First-principles data

Q: What does HSE12s give for the (010) surface of Au3Ag4 (space group Immm) (10.2 Å film)?
A: The DOS within ~0.2 eV of EF is 0.235 states/eV per atom.

Task: estimate the HSE06+D3(BJ) result for a neutral Te vacancy (site 2 of 2) in Hf3PtS4Te4 (space group P2/m) (24-atom cell, from the pure elements) (remark: doubtful: it includes the strain energy of another functional's geometry).
Answer: formation energy E_f 3.28 eV

Task: estimate the r2SCAN+D3(BJ) result for a sheet of Mo2VS3Se3 (space group Cm) (2 layers).
Answer: calculated E_gap 0.00 eV

Task: estimate the PBEsol+D3 result for Al-site Si (Si_Al) (site 2 of 2) in monoclinic ordered Ga₀.₆Al₀.₄P₀.₄As₀.₆ (space group Cm) (substitution level 1/6) (remark: doubtful: it includes the strain energy of another functional's geometry).
Answer: energy of substitution 1.57 eV